Calculated properties

## orthorhombic Hf3NbO8 (No. 65), uniaxially strained by -2% along [001]
DFT (PBEsol) results
remark: doubtful: a missing or small moment may come from starting with too little spin, or none
electronic DOS in a window of about ±0.4 eV centered on the Fermi energy: 0.403 states/eV per atom

## tetragonal Ti4Mn3Fe (No. 139), I4/mmm-ordered, unlike-pair fraction 42%
r2SCAN meta-GGA results
electronic DOS in a window of about ±0.4 eV centered on the Fermi energy: 1.076 states/eV per atom
relative energy E_rel (reference: P4/mmm ordering): -0.925 meV/atom

## trigonal Ga2B4N5P (No. 156)
DFT-LDA results
remark: doubtful
electronic DOS in a window of about ±0.4 eV centered on the Fermi energy: 0.220 states/eV per atom

## trigonal ordered Sc4.5Al1.5N (No. 164), 16 GPa
HSE06 hybrid DFT results
remark: doubtful: the average over energy may be far from the value at the Fermi level itself, and can even change the other way
electronic DOS in a window of about ±0.4 eV centered on the Fermi energy: 0.557 states/eV per atom

## tetragonal Sc2NiPd (No. 123)
mTASK results
electronic DOS in a window of about ±0.4 eV centered on the Fermi energy: 0.568 states/eV per atom

## orthorhombic ZrPtGe (No. 62), -1% (001) biaxial strain
r2SCAN meta-GGA results
electronic DOS in a window of about ±0.4 eV centered on the Fermi energy: 0.239 states/eV per atom
energy relative to the unstrained structure: 3.579 meV/atom
direction-averaged in-plane stress σ_ip (positive for tension): -3.235 GPa

## monoclinic AgTe2O5 (No. 15), +1.6% (001) biaxial strain
EV93 results
electronic DOS in a window of about ±0.4 eV centered on the Fermi energy: 0.258 states/eV per atom

## cubic PuTl3 (No. 221)
DFT (PBEsol) results
electronic DOS in a window of about ±0.4 eV centered on the Fermi energy: 1.774 states/eV per atom
G_Hill: 28.25 GPa
Young's modulus (Voigt–Reuss–Hill average): 72.75 GPa
highest Γ-point phonon frequency of the simulation cell: 107.2 cm⁻¹
Voigt-Reuss-Hill Poisson ratio ν_VRH: 0.287
polycrystalline longitudinal elastic wave velocity v_l: 2.616 km/s

## orthorhombic Zr2PtNiSi4 (No. 36), +2.25% (001) biaxial strain
r2SCAN meta-GGA results
electronic DOS in a window of about ±0.4 eV centered on the Fermi energy: 0.474 states/eV per atom
energy relative to the unstrained structure: 10.82 meV/atom
direction-averaged in-plane stress σ_ip (positive for tension): 4.775 GPa

## monoclinic Cr6Al2GaB6 (No. 12), +1% (100) biaxial strain
DFT (PBEsol) results
electronic DOS in a window of about ±0.4 eV centered on the Fermi energy: 0.601 states/eV per atom
energy relative to the unstrained structure: 2.724 meV/atom
direction-averaged in-plane stress σ_ip (positive for tension): 5.226 GPa

## trigonal ZrMoSi2C4 (No. 156), P3m1-ordered, unlike-pair fraction 20%
r2SCAN meta-GGA results
remark: doubtful: the average over energy may be far from the value at the Fermi level itself, and can even change the other way
electronic DOS in a window of about ±0.4 eV centered on the Fermi energy: 0.323 states/eV per atom

## orthorhombic Ni6Al5Pb (No. 65)
optB86b-vdW results
electronic DOS in a window of about ±0.4 eV centered on the Fermi energy: 0.407 states/eV per atom

## orthorhombic LuFeSi (No. 62)
HSE06 hybrid DFT results
electronic DOS in a window of about ±0.4 eV centered on the Fermi energy: 0.631 states/eV per atom

## trigonal Ni2Pd4Cu3Sn3 (No. 156)
WC results
electronic DOS in a window of about ±0.4 eV centered on the Fermi energy: 0.500 states/eV per atom

## Hf4Se7Te (P3m1)
vdW-DF-cx results
electronic DOS in a window of about ±0.4 eV centered on the Fermi energy: 0.190 states/eV per atom

## Ta4ReWMnCu (Pmm2)
r2SCAN meta-GGA results
electronic DOS in a window of about ±0.4 eV centered on the Fermi energy: 0.515 states/eV per atom